The reaction Br* + H* → HBr(g) (recombinative desorption) at an atom of a step's edge and the lower terrace's nearest (Si-Br and C-H) on otherwise H-terminated 4H-SiC(000-1) with bilayer steps (surface supercell of 2.62 nm²) was studied in r²SCAN+rVV10, where its Bader charge of the reacting Si atom at the transition state equals 2.28 e, its Bader charge of the reacting C atom at the transition state equals -2.36 e, its Bader charge of the reacting H atom at the transition state equals 0.16 e and its Bader charge of the reacting Br atom at the transition state equals -0.26 e.

Within rev-vdW-DF2, diffusion of the Co self-interstitial along the coincidence interface of Si-terminated CoSi2(111) with two sheets of graphene (matched at 3:7 surface cells, rotated by 10.9°, graphene strained by 0.1% and 0.1%) (remark: the same calculation in r2SCAN missed its lab check; an idealized interface; not relaxed in its magnetic state; a lower path may exist) is found to have a [-101] migration barrier of 1.73 eV, a [1-21] migration barrier of 1.73 eV, a lowest-direction migration energy relative to bulk of -0.68 eV and a migration barrier in the easiest direction minus the bulk's, plus the segregation energy of -0.96 eV.

Within transition-state theory with Eckart tunneling on ωB97M-V//ωB97X-D3(BJ), the vapor-phase abstraction reaction of SiH2Cl2 with hydrogen atoms producing SiH2Cl and HCl (remark: part of the path wasn't followed, so the barrier may be higher) is found to have a base-10 logarithm of the high-pressure-limit probability of reaction per collision at 100 °C of -9.9, a base-10 logarithm of the high-pressure-limit probability of reaction per collision at 200 °C of -8.2, a base-10 logarithm of the high-pressure-limit probability of reaction per collision at 300 °C of -7.1 and a base-10 logarithm of the high-pressure-limit probability of reaction per collision at 400 °C of -6.3.

Within r²SCAN+rVV10, the etch step HF(g) → F (on 1 Ga) + H (on 1 O) (HF splitting its H-F bond, starting over Ga and O) on adsorbate-free β-Ga2O3(010) (in-plane cell area of 1.37 nm²) (remark: not checked against measurements; no saddle was found; the surface is metastable, as it has a lower form) is found to have an activation barrier with respect to the path's initial configuration of 0.00 eV.

gaseous YCl2I (name: dichloroiodoyttrium) was studied in ωB97M-V//ωB97X-D3(BJ) (remark: not checked against measurements), where its vertical ionization energy equals 9.87 eV, its adiabatic IP equals 9.47 eV and its adiabatic electron affinity Eea equals 1.58 eV.

an isolated neutral Cd–Ba atom pair (lowest state found, V(r)/(Z_1Z_2e²/4πε_0r)) was studied in scalar-relativistic r²SCAN (remark: not checked against measurements), where its screening function at an interatomic distance of 0.35 Å equals 0.0872, its screening function at an interatomic distance of 0.4 Å equals 0.0697, its screening function at an interatomic distance of 0.45 Å equals 0.0565, its screening function at an interatomic distance of 0.5 Å equals 0.0463, its screening function at an interatomic distance of 0.6 Å equals 0.0310 and its screening function at an interatomic distance of 0.7 Å equals 0.0213.

Within rev-vdW-DF2//r²SCAN+rVV10, bis(ethylcyclopentadienyl)ruthenium adsorbed on a full inhibitor layer of butylamine (bound by BuNH2 → C4H10N* + ½ H2; 2.5 per nm²), less one molecule per cell, on bare Ru(0001) surface (supercell area of 1.57 nm²) (remark: not checked against measurements) is found to have a molecular adsorption energy (negative if bound) of -1.16 eV.

Substitutional gallium neighboring carbon at an interstitial site in diamond cubic silicon (defect charge -1, Cs point symmetry) was studied in RPBE at r²SCAN's lattice, where its average C–Si bond length (3 bonds of the defect C, 64-site supercell, single k-point) equals 1.796 Å.

wurtzite ZnO alloyed with Li and In at 25% and 25% of the cation sites, respectively (fully relaxed, single Zn24Li12In12O48 SQS) was studied in DFT-HSE06 (remark: not checked against measurements), where its longitudinal bulk acoustic wave velocity along the c axis, open circuit equals 5.03 km s⁻¹.

Within RPBE, the hop of a host Al atom into an adjacent Al vacancy in Al2Ti in Cmmm, no. 65 (migration between symmetry-equivalent Al sites at Wyckoff position 4j, jump length 2.71 Å, vector (0.5, -0.15, 0) in lattice coordinates, a < b setting) (remark: not checked against measurements) is found to have a saddle-point energy relative to the initial state of 0.59 eV.

Within r²SCAN+rVV10//rev-vdW-DF2, the reaction Si2H6* → 2 SiH3* on Mo(110) precovered with 4.5 N(CH3)2 per nm² (1.12 nm² cell) (remark: the same calculation in rev-vdW-DF2 missed its lab check on clean surfaces' barriers; only an estimate, as no saddle converged) is found to have an apparent activation energy relative to the gas-phase reactant of 0.36 eV.

Within ωB97M-V//PBE0-D3(BJ), gaseous WCl5(NHMe2) is found to have a ground-state 2S+1 of 2.

Within PBEsol + dilute-defect thermodynamics, interstitial Ti in TiSi2 in Fddd (with a the shortest axis and c the longest) (remark: not checked against measurements; a host atom left its site as it relaxed) is found to have an effective defect formation energy in the stoichiometric compound at low temperature of 4.08 eV.

Al(CH3)2 adsorbed on the W(110) surface was studied in r²SCAN+rVV10//rev-vdW-DF2 (remark: the same calculation in rev-vdW-DF2 missed its lab check; some starts fell apart, so it may be short-lived), where its reaction energy of formation from solid aluminum, gaseous CH4 and gaseous H2 equals -0.40 eV.

MoI2* + H* → MoI* + HI* on the Mo/N-terminated β-Mo2N(001) surface was studied in r²SCAN+rVV10//rev-vdW-DF2 (remark: the same calculation in rev-vdW-DF2 missed its lab check; the program warned about an electronic state; probably too high; only an estimate, as no saddle converged; the top lies below the separated reactants or products), where its activation energy Ea (reference: reactants adsorbed separately) equals 2.31 eV.

Within a collision-limit estimate on r²SCAN-D4//PBE0-D3(BJ), the gas-phase reaction GeCl3 → GeCl2 + Cl (remark: not checked against measurements) is found to have an upper limit of log10 k∞ (k∞ in s⁻¹) at 200 °C of -6.6, an upper limit of log10 k∞ (k∞ in s⁻¹) at 300 °C of -2.6 and an upper limit of log10 k∞ (k∞ in s⁻¹) at 400 °C of 0.2.

Within HISS, an O vacancy near the interface of SiO2 on Si(001) under 1.5% biaxial tension (2.7 Å into the amorphous SiO2 from interface 1, at a site bonded to 2 Si) (remark: one site in one model; one charge is only metastable; not converged with the cell's size; the same calculation in HSE06 missed its lab check) is found to have a trap energy ET − EV for the +2/+1 transition, referenced to the Si valence band of -0.06 eV and a trap energy ET − EV for the +2/0 transition, referenced to the Si valence band of -1.54 eV.

Within DFT-PBEsol, gold in Fm-3m, no. 225 ([111] tensile deformation with full transverse and shear relaxation) (remark: the same calculation in r2SCAN missed its lab check; in r2SCAN an instability sets in before the peak) is found to have an ideal tensile strength σ_ideal at the first Cauchy stress maximum of 10.9 GPa.

Within RPBE//rev-vdW-DF2, H loss from cyclo[C(CH2CH3)CH2CH2CH2CH]* to the surface, giving cyclo[C(CH2CH3)CH2CH2CHCH]* + H*, on Al/Co-terminated CoAl(110) is found to have an apparent activation energy relative to the gas-phase reactant of 0.80 eV.

Within ωB97M-V/SMD//B3LYP-D4 with 12 explicit outer waters, [Si(C4H4O6)(OH)3]⁻ in aqueous solution (trigonal bipyramidal, singlet, ligand bound by 1 alcohol O and 1 carboxyl O, protonated at alcohol O and carboxyl O; ligand, in any protonation state: L-tartrate) is found to have a total outer-water charge (IAO) of -0.03 e.

Within DFT-r2SCAN, the 24 Ga atoms in low-density a-InGaZnO4 (ρ = 4.75 g/cm³) (non-defective cell, melt-quench realization 4) (remark: not checked against measurements; a learned potential made the glass) is found to have a mean initial-state ΔEB(Ga 1s) for the 22 sites with Ga–O coordination number 4 (zero at the mean of all Ga sites) of 0.03 eV.

indium on the hafnium site near the interface of a-HfO2 on a-InGaZn4O7 (1.1 Å from interface 1 in a-HfO2, coordinated by 7 O) was studied in HISS (remark: one site in one model; the same calculation in HSE06 missed its lab check), where its E(0/-1) − EV, with EV of amorphous InGaZn4O7 equals 1.05 eV.

Within PBE0-D3(BJ), the gas-phase reaction TaF4(OiPr) → TaF4(OH) + propene is found to have an imaginary frequency of the transition state (absolute value) of 616 cm-1, a breaking C-H bond length in the transition state of 1.173 Å, a breaking O-C bond length in the transition state of 2.497 Å and a dTS(O-H), forming bond of 1.713 Å.

A substitutional hafnium impurity at the indium site in bixbyite indium(III) oxide (q = +1, 6-fold coordinated In site, host In–O bond lengths 2.13–2.23 Å) was studied in DFT-r2SCAN (remark: such values missed their lab check), where its initial-state O 1s core-level binding energy shift relative to the pristine crystal, averaged over 2 atoms at 2.1 Å from the defect center (lower value of 2 inequivalent site types at that distance) equals 0.43 eV, its initial-state ΔEB(O 1s) w.r.t. perfect crystal (avg. of 2 atoms at r = 2.1 Å from defect center, higher-valued of 2 site types at this r) equals 0.52 eV, its ΔEB(O 1s) relative to the perfect crystal (initial state, mean of 2 atoms 2.2 Å from the defect centre) equals 0.42 eV and its ΔEB(O 1s) relative to the perfect crystal (initial state, mean of 2 atoms 3.8 Å from the defect centre) equals 0.38 eV.